DFT results

crystal	space group	case	method	remark	result
V2Ti	Fd-3m, No. 227	-	PBEsol+DMFT	-	long-time d-shell moment in the paramagnet (maximum over sites) 0.427 μ_B; maximum equal-time d-shell moment 1.946 μ_B; effective mass enhancement 1.330
NaMoCl6	R-3	+1% uniaxial strain along [0001]	PBEsol+DMFT	-	long-time d-shell moment in the paramagnet (maximum over sites) 0.902 μ_B; maximum equal-time d-shell moment 1.812 μ_B; effective mass enhancement 1.749
ordered Pd2Ge0.5Si0.5	P4/mmm, No. 123	-	PBEsol+DMFT	-	long-time d-shell moment in the paramagnet (maximum over sites) 0.018 μ_B; maximum equal-time d-shell moment 0.756 μ_B; effective mass enhancement 1.020
LaNi2P2	I4/mmm	on the lattice of ZrNi2P2	PBEsol+DMFT	-	long-time d-shell moment in the paramagnet (maximum over sites) 0.036 μ_B; maximum equal-time d-shell moment 0.962 μ_B; effective mass enhancement 1.125
R-phase BFO	-	-0.5% uniaxial strain along [0001]	PBEsol+DMFT	-	long-time d-shell moment in the paramagnet (maximum over sites) 4.685 μ_B; maximum equal-time d-shell moment 4.714 μ_B
ScNb2Mn3	P4/mmm	-	PBEsol+DMFT	doubtful: the result may owe much to the strain of another method's geometry	long-time d-shell moment in the paramagnet (maximum over sites) 1.034 μ_B; maximum equal-time d-shell moment 2.246 μ_B; effective mass enhancement 1.726
GaNiFeMn	F-43m, No. 216	at 10 GPa	PBEsol+DMFT	-	long-time d-shell moment in the paramagnet (maximum over sites) 3.005 μ_B; maximum equal-time d-shell moment 3.286 μ_B
Pd3Sc2Mg	P4/mmm, No. 123	+2.4% uniaxial strain along [110]	PBEsol+DMFT	-	long-time d-shell moment in the paramagnet (maximum over sites) 0.011 μ_B; maximum equal-time d-shell moment 0.734 μ_B; effective mass enhancement 1.005
WVTi2N2	P4mm, No. 99	-	PBEsol+DMFT	-	long-time d-shell moment in the paramagnet (maximum over sites) 0.533 μ_B; maximum equal-time d-shell moment 1.890 μ_B; effective mass enhancement 1.393
FeC2N2S2	C2/m, No. 12	-	PBEsol+DMFT	not the ground state	long-time d-shell moment in the paramagnet (maximum over sites) 3.761 μ_B; maximum equal-time d-shell moment 3.804 μ_B
rock salt niobium(IV) carbide	-	+0.75% uniaxial strain along [111]	PBEsol+DMFT	-	long-time d-shell moment in the paramagnet (maximum over sites) 0.000 μ_B; maximum equal-time d-shell moment 1.653 μ_B; effective mass enhancement 1.053
LaCo2Sn2B	P4/mmm	on the lattice of LaCo2Ga2B	PBEsol+DMFT	-	long-time d-shell moment in the paramagnet (maximum over sites) 0.281 μ_B; maximum equal-time d-shell moment 1.359 μ_B; effective mass enhancement 1.408
rhombohedral CuLaO3	-	-0.5% biaxial strain in the (10-10) plane	PBEsol+DMFT	-	long-time d-shell moment in the paramagnet (maximum over sites) 0.106 μ_B; maximum equal-time d-shell moment 0.941 μ_B; effective mass enhancement 1.316
CrInCaF6	P312, No. 149	-	PBEsol+DMFT	-	long-time d-shell moment in the paramagnet (maximum over sites) 2.937 μ_B; maximum equal-time d-shell moment 3.019 μ_B
La2NiP2	I4/mmm	+3% biaxial strain in the (100) plane	PBEsol+DMFT	-	long-time d-shell moment in the paramagnet (maximum over sites) 0.253 μ_B; maximum equal-time d-shell moment 0.986 μ_B; effective mass enhancement 1.351
L10 FeNi	P4/mmm, No. 123	+3% uniaxial strain along [100]	PBEsol+DMFT	-	long-time d-shell moment in the paramagnet (maximum over sites) 2.303 μ_B; maximum equal-time d-shell moment 2.620 μ_B